Calculated properties

Pb₃Si₂C₃ (Pm); PET-MAD-S 1.6 (machine-learned potential); formation enthalpy 0.78 eV atom⁻¹
BaPd₂P₂ (P4/mmm); vdW-DF-C09; formation enthalpy -0.87 eV atom⁻¹